Computed values

| compound | space group | system | functional | remark | result |
|---|---|---|---|---|---|
| IrCu2Zn2 | C2/c | - | r2SCAN meta-GGA | - | worst-axis ρ_0λ 14.8 ×10⁻¹⁶ Ω m² |
| CuPt2RhO6 | Cmmm | - | r2SCAN meta-GGA | - | mean Cu spin magnetic moment including the spin polarization it induces 0.85 μB; mean Rh spin magnetic moment including the spin polarization it induces 0.77 μB |
| ZnSiSb2 | I-42d | - | r²SCAN+rVV10 | - | calculated band-gap energy 0.83 eV |
| tetragonal C5H4CuO4 | P41212 | - | r²SCAN+rVV10 | - | m_n* parallel to the (001) plane 15 m0 |
| rhombohedral CeCr3(BO3)4 | R32 | - | r²SCAN+U | - | conduction-band density-of-states effective mass 2.1 m0; N_C (300 K) 7.5e+19 cm^-3; ΔE to next CB (same spin) 0.02 eV; E_CBM(opposite spin) − E_CBM 0.84 eV; hole DOS mass m_dh 21 m0; effective valence band density of states (300 K) 2.4e+21 cm^-3 |
| monoclinic Y3GaS | P21/m | - | r²SCAN+rVV10 | - | volume per atom 25.5 Å3/atom |
| triclinic LiAg2(BF4)F2 | P1 | - | r2SCAN meta-GGA | - | electron effective mass at 6° from [1−10] 0.63 m0; electron effective mass at 25° from [11−1] 0.87 m0; electron effective mass along a direction 12° from [001] 1.0 m0 |
| monoclinic NaAgCuF5 | C2/c | - | r2SCAN meta-GGA | - | formation energy per atom -1.90 eV/atom |
| monoclinic SrSn2F6 | C2/c | - | r2SCAN meta-GGA | - | VB1–VB2 splitting 0.17 eV |
| triclinic C18H15NO4 | P-1 | - | r²SCAN+rVV10 | - | n(C 2p) per atom summed over filled states 2.7; normalized first moment of the occupied C 2p projected density of states about the VBM -5.34 eV; n(H 1s) per atom summed over filled states 0.7; normalized first moment of the occupied H 1s projected density of states about the VBM -6.08 eV; n(O 2p) per atom summed over filled states 4.3; normalized first moment of the occupied O 2p projected density of states about the VBM -4.35 eV |
| monoclinic C10H16CoN2O4S4 | P21/c | - | r²SCAN+rVV10 shifted to the HSE06 gap | - | direct absorption onset at α = 1 μm⁻¹ 4.35 eV; calculated absorption onset energy minus bandgap 0.60 eV; direct absorption onset at α = 10 μm⁻¹ 5.14 eV; absorption coefficient at 589 nm from direct transitions 0.00 per μm; theoretical maximum power conversion efficiency of a 0.5 μm thick solar cell from direct absorption 0.0 % |
| cubic Co3InC | Pm-3m | - | r2SCAN meta-GGA | - | net magnetic moment μ 0.60 Bohr magnetons per atom |
| tetragonal La8Al | I4/mmm | - | r2SCAN meta-GGA | - | aluminum electric field gradient (V_zz) 0.65 ×10²¹ V/m²; EFG asymmetry parameter η at the Al site 0.00; modulus of the aluminum nuclear quadrupole coupling e²Qq/h 2.31 MHz; highest-frequency Al NQR line 0.694 MHz |
| orthorhombic YMnO3 | Pnma | - | r²SCAN+U | - | electron band mass 1.50 m0 |
| Ga2VBr2Cl6 | P-3 | - | r²SCAN+U+rVV10 | - | shortest Ga–Cl bond length 2.23 Å; shortest Ga–Br bond length 2.25 Å; shortest V–Cl bond length 2.50 Å |
| cubic RbCaIrH6 | F-43m | - | r2SCAN meta-GGA | - | shortest Ir–H bond length 1.67 Å; shortest Ca–H bond length 2.75 Å; shortest Rb–H bond length 2.75 Å |
| orthorhombic Mg5Sn2 | Ibam | - | r2SCAN meta-GGA | - | Fermi-level DOS projected onto Sn 5s orbitals (per eV per Sn atom) 0.061; Fermi-level DOS projected onto Sn 5p orbitals (per eV per Sn atom) 0.23 |
| rhombohedral Y3O3Se | R-3 | - | r2SCAN meta-GGA | - | selenium electric field gradient (V_zz) 3.39 ×10²¹ V/m²; EFG asymmetry parameter η at the Se site 0.00 |
| RbCdBr2F | P21/m | - | r²SCAN+rVV10 | - | volume per atom 27.2 Å3/atom |
| C4H12N6 | P21/c | - | r²SCAN+rVV10 | - | n(C 2p) per atom summed over filled states 2.7; normalized first moment of the occupied C 2p projected density of states about the VBM -6.38 eV; n(H 1s) per atom summed over filled states 0.6; normalized first moment of the occupied H 1s projected density of states about the VBM -6.05 eV; n(N 2p) per atom summed over filled states 3.4; normalized first moment of the occupied N 2p projected density of states about the VBM -4.52 eV |
| monoclinic Pr2MgPtO6 | P21/c | - | r²SCAN shifted to the HSE06 gap | 4f levels left out | direct absorption onset at α = 1 μm⁻¹ 4.17 eV; calculated absorption onset energy minus bandgap 0.28 eV; direct absorption onset at α = 10 μm⁻¹ 4.48 eV; absorption coefficient at 589 nm from direct transitions 0.00 per μm; theoretical maximum power conversion efficiency of a 0.5 μm thick solar cell from direct absorption 0.0 % |
| hexagonal Ba3MnN3 | P63/m | - | r²SCAN + spin-orbit coupling | - | MAE per unit volume 0.23 MJ/m³; magnetocrystalline anisotropy (MCA) 0.22 meV per magnetic atom |
| orthorhombic ScZnAl | Immm | - | r2SCAN meta-GGA | - | CIELAB lightness 74; CIE 1976 a* coordinate 2; color parameter b* 9; C* 9 |
| Co2RhSe4 | P-1 | - | r2SCAN meta-GGA | - | shortest Co–Se bond length 2.36 Å; shortest Rh–Se bond length 2.49 Å |
| Hf2MoZn | P4/mmm | - | r2SCAN meta-GGA | - | small-sphere absorption in water over the 400–700 nm range 11 μm²/μm³; small-sphere absorption in water over the 700–1350 nm range 7.6 μm²/μm³ |
| triclinic C14H26N2O12Zn | P-1 | - | r²SCAN+rVV10 shifted to the HSE06 gap | - | long-wavelength refractive index 1.66; optical permittivity ε_opt 2.76; refractive index at 589 nm 1.69; birefringence in the long-wavelength limit 0.325; birefringence Δn at 589 nm 0.363; V_d 29 |
| tetragonal Ni2PtAl3 | P4/mmm | - | r2SCAN meta-GGA | - | n(Ni 3d) per atom summed over filled states 9.0; centre of gravity of the occupied Ni 3d states with respect to the Fermi energy -2.37 eV; n(Pt 5d) per atom summed over filled states 9.1; centre of gravity of the occupied Pt 5d states with respect to the Fermi energy -4.59 eV; n(Al 3p) per atom summed over filled states 2.3; centre of gravity of the occupied Al 3p states with respect to the Fermi energy -4.84 eV |
| orthorhombic NpIrSn | Amm2 | - | r2SCAN meta-GGA | - | Bader partial charge averaged over Np sites 1.42 e; Bader partial charge averaged over Ir sites -1.57 e; Bader partial charge averaged over Sn sites 0.15 e |
| orthorhombic AgF | Cmcm | - | r2SCAN meta-GGA | - | shortest Ag–F bond length 2.45 Å |
| cubic Np3P4 | I-43d | 237Np Mössbauer effect | r2SCAN meta-GGA | - | chemical isomer shift of neptunium with respect to NpAl2 0.00 mm/s |
| orthorhombic Y5PtGa2 | Pbam | - | r2SCAN meta-GGA | - | Fermi-level DOS projected onto Y 4d orbitals (per eV per Y atom) 0.67; Fermi-level DOS projected onto Pt 5d orbitals (per eV per Pt atom) 0.088; Fermi-level DOS projected onto Ga 4s orbitals (per eV per Ga atom) 0.016; Fermi-level DOS projected onto Ga 4p orbitals (per eV per Ga atom) 0.50 |
| La6ScGe2S14 | P3 | - | r2SCAN meta-GGA | - | volume per atom 24.0 Å3/atom |